Within PBEsol+D3, cubic CuSn2 (space group #225) (remark: doubtful) is found to have a N(E) within ~0.4 eV of E_F of 0.517 states/eV per atom. Mn_V in A15 V3Ge (space group #223) (site fraction 1/24) was studied in TM, where its N(E) within ~0.4 eV of E_F equals 1.174 states/eV per atom. Neutral Cr_Al (14-fold site) in tetragonal LuCr4Al8 (space group #139) (simulation box of 26 atoms) was studied in DFT-PBEsol, where its average outward displacement of the defect's nearest neighbors equals -0.056 angstrom and its largest displacement of a host atom equals 0.135 angstrom. Within DFT (r2SCAN), the (10-10) surface of Sc2Au3In (space group P-3m1) (8.2 Å film) is found to have a surface energy σ of 1.16 J/m^2. Within DFT (r2SCAN), an isolated sheet of Pd5SnTe2 is found to have a N(E) within ~0.4 eV of E_F of 0.426 states/eV per atom. orthorhombic Ta3WMo2 (space group #65) was studied in PET-OMAD-S (machine-learned potential), where its ΔH_f equals -0.08 eV/atom. a trigonal ScAl2Si2(0001) slab (space group #164) (thickness t = 12.3 Å) was studied in EV93 (remark: doubtful), where its N(E) within ~0.2 eV of E_F equals 0.430 states/eV per atom. Within DFT (r2SCAN), Pb_Hf in cubic Hf3Zn3N (space group #227) (site fraction 1/12) is found to have a N(E) within ~0.4 eV of E_F of 0.527 states/eV per atom.